Calculated properties

Al5GaAsP5 (R3) by GFN1-xTB (tight binding) -> energy of mixing from Ga6AsP5 and Al6AsP5 in the R3 structure -25.37 meV/atom
Al2Ga4AsP5 (P1, no. 1) by GFN1-xTB (tight binding) -> energy of mixing from Ga6AsP5 and Al6AsP5 in the R3 structure -40.23 meV/atom